Calculated properties

The point defect Se_As⁰ in Ba4AsSe2 [P2_1/m, no. 11] (28-atom cell, chemical potentials of the pure elements) was studied in N12 (remark: doubtful: it includes the strain energy of another functional's geometry), where its E_f equals -1.04 eV.